First-principles data

compound, space group, system, functional, remark, result, lab value
Ba3Sr2Ti5O15, C2/m, on the r2SCAN structure, "G0W0 and the Bethe-Salpeter equation, for the lowest exciton, which may be dark or indirect", "estimated for the indirect exciton, with the direct one at 3.02 eV", computed E_g (optical) 2.91 eV, "Ba0.6Sr0.4TiO3 (alloy, Pm-3m): optical gap 3.1 eV (ceramic, UV-vis absorption)"
La4Ir2Sb, Cmcm, -, DFT (r2SCAN), -, closest La–Ir contact distance 2.75 Å; closest La–Sb contact distance 3.24 Å, -
Ge1 O4 Sn1, "I4_1md, #109", "Sn_i center, under the most favorable growth conditions for the defect", r2SCAN with HSE06 band edges, further charges may be stable, defect formation energy at the valence band maximum (q = +4) -6.58 eV; defect formation energy at the valence band maximum (q = +3) -3.90 eV; defect formation energy at the valence band maximum (q = +2) -2.10 eV; defect formation energy at the valence band maximum (q = 0) 3.94 eV, -
ferroelectric orthorhombic HfO2, -, Pd_Hf center, r2SCAN with HSE06 band edges, -, (-/2-) CTL above the VBM 2.92 eV; (-/2-) CTL below the CBM 3.16 eV; (2-/3-) CTL above the VBM 3.90 eV; (2-/3-) CTL below the CBM 2.18 eV; (3-/4-) CTL above the VBM 4.31 eV; (3-/4-) CTL below the CBM 1.78 eV, -
Co1 Mn3, "Cmcm, #63", -, r2SCAN + SOC, -, magnetocrystalline anisotropy constant 0.15 MJ/m³; magnetocrystalline anisotropy (MCA) 0.012 meV per magnetic atom; magnetic anisotropy field H_K 0.36 T; κ (magnetic hardness) 0.43; BH_max limit 186 kJ/m³, -
Co1 Cu1 S4 Zr1, "Imma, #74", hole transport, HSE06 + SOC, -, peak relaxation-time-normalized power factor at 300 K 12 ×10¹⁰ W/(m K² s); peak relaxation-time-normalized power factor at 600 K 32 ×10¹⁰ W/(m K² s); peak relaxation-time-normalized power factor at 900 K 53 ×10¹⁰ W/(m K² s), -
Ga2 Ir1 Rh1 Y1, "I-4m2, #119", -, DFT (r2SCAN), -, Ir-site V_zz 11.0 ×10²¹ V/m²; EFG asymmetry parameter η at the Ir site 0.00, -
Zn0.125Ni0.875TiO3, "R-3, #148", randomly mixed alloy, r2SCAN+U, -, mixing energy per atom (ΔE_mix) 0.3 meV atom⁻¹; symmetric Margules parameter W 0.013 eV per shared site; spin magnetisation per atom 0.00 μ_B/atom, -
Au1 Rh1 Ta1 Ti1, "P4mm, #99", Au-197 Moessbauer spectrometry, DFT (r2SCAN), -, ΔE_Q(Au) -2.47 mm/s; Au-site V_zz -23.3 ×10²¹ V/m²; EFG asymmetry parameter η at the Au site 0.00, -
Ir1 O4 Ta1, "I4_1md, #109", -, r2SCAN + SOC, "The undoped crystal's own electrons and holes change the coefficient by 10 μV/K or more up to 10¹⁸ per cm³ at 900 K, and the second set's often at heavier doping and lower temperature too. Those values hang on the gap, and on giving electrons and holes the same relaxation time. r2SCAN usually makes a gap too narrow. HSE06 gives these bands a gap of 2.34 eV", "c-axis Seebeck coefficient α_c (undoped, T = 600 K) 10 μV K⁻¹", -
Cr1 N1 O1, "C2/m, #12", -, DFT (r2SCAN), -, electron DOS mass m_de 4.0 m₀; conduction band effective density of states N_c at 300 K 2e+20 cm⁻³; energy offset of the next same-spin conduction band 0.23 eV; hole mass 0.66 m₀; hole density-of-states effective mass 1.7 m₀; effective density of states in the valence band at 300 K 5.7e+19 cm⁻³, -
Ca8N4S, F-43m, -, DFT (r2SCAN), -, electron-polaron mass m_pol 2.0 m₀; m_pol (holes) 4.7 m₀, -
Ca1 In4 Ir1, "Pmma, #51", -, DFT (r2SCAN), -, Ir quadrupolar coupling constant C_Q (absolute value) 23.9 MHz; highest zero-field quadrupole resonance frequency of the Ir nuclei 12.3 MHz, -
B1 La3 O3 S3, "P-1, #2", -, r2SCAN + SOC, -, "σ/τ (undoped, 900 K) 2.8e-05 ×10¹⁸ per Ω m s", -
Cl2 F2 Os1, "Cmmm, #65", -, r2SCAN+rVV10, -, Os-site V_zz 5.32 ×10²¹ V/m²; EFG asymmetry parameter η at the Os site 0.74; Os quadrupolar coupling constant C_Q (absolute value) 111 MHz; highest zero-field quadrupole resonance frequency of the Os nuclei 60.1 MHz, -
Pt3 Rh1, "P4/mmm, #123", -, r2SCAN + SOC, -, magnetocrystalline anisotropy constant 6.31 MJ/m³; magnetocrystalline anisotropy (MCA) 2.4 meV per magnetic atom; magnetic anisotropy field H_K 37 T; κ (magnetic hardness) 6.62; BH_max limit 36 kJ/m³, -